A Li-for-Ag substitution in Ag-Cu-Sn compound AgCu5Sn2 (space group Pmm2, #25) (1 in 4) was studied in r2SCAN meta-GGA, where its density of states within about 0.4 eV of the Fermi level equals 0.252 states/eV per atom.